DFT results

According to DFT (r2SCAN), Mg6InGa [P4/mmm] (remark: metallic, and in good metals electrons carry most of the heat) has a bulk over shear modulus of 1.99, a longitudinal sound speed of 4.86 km/s, a transverse sound speed of 2.67 km/s, a mean sound speed of 2.97 km/s, a Debye temperature of 320 K and a minimum lattice thermal conductivity of 0.74 W/(m K). At the DFT (r2SCAN) level, orthorhombic Zr3PtC [Cmcm] (remark: metallic, and in good metals electrons carry most of the heat) shows a bulk over shear modulus of 2.05, a longitudinal sound speed of 5.48 km/s, a transverse sound speed of 2.98 km/s, a mean sound speed of 3.33 km/s, a Debye temperature of 380 K and a minimum lattice thermal conductivity of 0.94 W/(m K). According to r2SCAN+rVV10, tetragonal LaBiTe [P4/nmm] (remark: metallic, and in good metals electrons carry most of the heat) has a bulk over shear modulus of 1.76, a longitudinal sound speed of 3.51 km/s, a transverse sound speed of 2.00 km/s, a mean sound speed of 2.22 km/s, a Debye temperature of 207 K and a minimum lattice thermal conductivity of 0.41 W/(m K). At the DFT (r2SCAN) level, Mg12RhZn6 [R-3] (remark: metallic, and in good metals electrons carry most of the heat) shows a bulk over shear modulus of 2.53, a longitudinal sound speed of 4.72 km/s, a transverse sound speed of 2.40 km/s, a mean sound speed of 2.69 km/s, a Debye temperature of 302 K and a minimum lattice thermal conductivity of 0.75 W/(m K).